Simulation summary

hexagonal gallium(III) sulfide, (11-20)-plane biaxial strain: +1%; DFT-PBEsol; energy relative to the unstrained cell 1.164 meV/atom; mean in-plane stress, positive in tension 0.860 GPa